compound	space group	system	functional	remark	result
Pt5Cu3	R-3m	neutral Pt vacancy (site 2 of 3), 32-atom cell, Cu-rich	hybrid DFT (HSE06)	doubtful: it includes the strain energy of another functional's geometry	E<sub>f</sub> 1.23 eV
Cu<sub>7</sub>GaAl<sub>4</sub>	No. 2	neutral Cu-on-Al antisite (Cu<sub>Al</sub>) (next to 4 Al and 8 Cu), 24-atom supercell, elemental reference states	DFT-PBEsol	doubtful	E<sub>f</sub> 0.03 eV
Ti<sub>10</sub>Sn<sub>7</sub>	No. 162	Hf replacing Ti (Hf<sub>Ti</sub>) (14-fold site), 1/20 substitution	DFT-PBEsol	-	density of states within about 0.4 eV of the Fermi energy 0.876 states/eV per atom
wolframite-type magnesium molybdate	No. 13	-	PET-MAD-S 1.6 (machine-learned potential)	without LO-TO splitting	top zone-centre optical mode 873 cm^-1
Ta<sub>2</sub>VMo<sub>3</sub> (101) surface	No. 123	9.0 Å slab	DFT (r2SCAN)	-	surface energy 3.23 J/m^2
Sr<sub>3</sub>Ga<sub>2</sub>O<sub>6</sub>	No. 139	-	DFT-PBEsol	-	low-frequency dielectric constant 17.1
Hf<sub>2</sub>TiMoC<sub>2</sub>N<sub>2</sub>	No. 5	-	PET-OMAD-S (machine-learned potential)	-	mean atomic volume 10.8 Å³ per atom
AgCuTeO	P4/nmm	(100) surface, 11.3 Å film	OFR2	-	E<sub>vac</sub> − E<sub>F</sub> 4.87 eV
ordered Na<sub>0.5</sub>Li<sub>0.5</sub>MnCl<sub>3</sub>	No. 146	-	DFT-PBEsol	-	ΔH<sub>f</sub> -1.37 eV atom⁻¹
Hf<sub>13</sub>Re<sub>2</sub>Te<sub>10</sub>	No. 79	long dopant–dopant distance	rVV10	doubtful	pair interaction energy (negative = attractive) 1.139 eV
ordered CoIn<sub>0.125</sub>Ga<sub>0.125</sub>Al<sub>0.75</sub>	No. 69	-	DFT-PBEsol	-	density of states within about 0.4 eV of the Fermi energy 0.561 states/eV per atom; ΔE<sub>mix</sub> vs. Pmmm Co<sub>4</sub>GaAl<sub>3</sub> and Pmmm Co<sub>4</sub>InAl<sub>3</sub> 8.566 meV/atom
ordered CaPtSi<sub>0.25</sub>Ge<sub>0.75</sub>	No. 146	-	DFT (r2SCAN)	-	ΔH<sub>f</sub> -0.98 eV atom⁻¹